DFT results

As7BiCr8O48Sn7Ti (space group C2); r²SCAN+U; D_calc: 6.16 g/cm³; decomposition energy (negative if stable): 47 meV per atom
GeSi7 (space group I-42m); r²SCAN; D_calc: 2.73 g/cm³; decomposition energy (negative if stable): 3 meV per atom; cohesive energy (E_coh): 4.57 eV/atom
GaTi32O16 (space group R3m); r²SCAN; D_calc: 5.13 g/cm³; decomposition energy (negative if stable): 45 meV per atom; cohesive energy (E_coh): 5.97 eV/atom; total DOS at the Fermi energy: 0.33 per eV per atom
Ti4Ge3N8 (space group R-3m); r²SCAN; D_calc: 5.51 g/cm³; cohesive energy (E_coh): 5.53 eV/atom; total DOS at the Fermi energy: 0.365 per eV per atom
Se4Te2W3 (space group P3m1); r²SCAN+rVV10; D_calc: 9.25 g/cm³; decomposition energy (negative if stable): 44 meV per atom; cohesive energy (E_coh): 4.93 eV/atom
CuP15 (space group P-1); r²SCAN; D_calc: 2.56 g/cm³; cohesive energy (E_coh): 3.45 eV/atom
Co2IrPt2 (space group I4/mmm); r²SCAN; D_calc: 17.31 g/cm³; decomposition energy (negative if stable): 69 meV per atom; cohesive energy (E_coh): 5.63 eV/atom; total DOS at the Fermi energy: 1.01 per eV per atom
Ca7F48GeTe8 (space group R3m); r²SCAN0; D_calc: 3.22 g/cm³; decomposition energy (negative if stable): 116 meV per atom
AlGaRu (space group P4/nmm); r²SCAN; D_calc: 7.91 g/cm³; decomposition energy (negative if stable): 48 meV per atom; cohesive energy (E_coh): 4.80 eV/atom; total DOS at the Fermi energy: 0.07 per eV per atom
AgC2Hf3 (space group P63/mmc); r²SCAN; D_calc: 12.03 g/cm³; decomposition energy (negative if stable): 51 meV per atom; cohesive energy (E_coh): 6.93 eV/atom; total DOS at the Fermi energy: 0.55 per eV per atom
CsCuSe2Te2Y2 (space group P3m1); r²SCAN+rVV10; D_calc: 5.42 g/cm³; decomposition energy (negative if stable): 98 meV per atom; cohesive energy (E_coh): 4.49 eV/atom
P2SSeSi2Ta (space group Pnma); r²SCAN; D_calc: 4.49 g/cm³; decomposition energy (negative if stable): 70 meV per atom; cohesive energy (E_coh): 4.77 eV/atom
Bi11O36SbSc12 (space group P1); r²SCAN; D_calc: 7.11 g/cm³; decomposition energy (negative if stable): 36 meV per atom; cohesive energy (E_coh): 5.52 eV/atom
Ru4Se7Te (space group Pm); r²SCAN+rVV10; D_calc: 7.98 g/cm³; decomposition energy (negative if stable): 39 meV per atom; cohesive energy (E_coh): 4.51 eV/atom
As9S7Y8 (space group Pm); r²SCAN; D_calc: 5.28 g/cm³; decomposition energy (negative if stable): 52 meV per atom; cohesive energy (E_coh): 4.98 eV/atom; total DOS at the Fermi energy: 0.02 per eV per atom
GeSb8Te (space group Cm); r²SCAN+D4; D_calc: 6.45 g/cm³; decomposition energy (negative if stable): 35 meV per atom; total DOS at the Fermi energy: 0.04 per eV per atom
BHLu16O55Zr15 (space group Pm); r²SCAN; D_calc: 6.17 g/cm³; cohesive energy (E_coh): 7.21 eV/atom
BiSc2Sn3 (space group I41/amd); r²SCAN; D_calc: 7.34 g/cm³; decomposition energy (negative if stable): 79 meV per atom; cohesive energy (E_coh): 3.79 eV/atom; total DOS at the Fermi energy: 0.40 per eV per atom
AlFO4Sr3 (space group Pnma); r²SCAN+rVV10; D_calc: 4.77 g/cm³; decomposition energy (negative if stable): 21 meV per atom; cohesive energy (E_coh): 5.81 eV/atom
PdSe (palladium monoselenide) (space group P42/mmc); r²SCAN+rVV10; D_calc: 7.15 g/cm³; cohesive energy (E_coh): 3.90 eV/atom; total DOS at the Fermi energy: 0.189 per eV per atom [experiment: PdSe (P42/m): density = 7.8 g/cm³]
AsBe3LiTe3Zn (space group P3m1); r²SCAN; D_calc: 4.78 g/cm³; decomposition energy (negative if stable): 76 meV per atom; cohesive energy (E_coh): 3.14 eV/atom
ClFO6Y2Zr2 (space group R3m); r²SCAN+rVV10; D_calc: 5.27 g/cm³; cohesive energy (E_coh): 7.11 eV/atom
SrSiP2 (space group I-42d); r²SCAN; D_calc: 3.21 g/cm³; decomposition energy (negative if stable): 16 meV per atom; cohesive energy (E_coh): 4.14 eV/atom
Cd3MoN4 (space group I-42m); r²SCAN; D_calc: 6.69 g/cm³; decomposition energy (negative if stable): 132 meV per atom; cohesive energy (E_coh): 3.53 eV/atom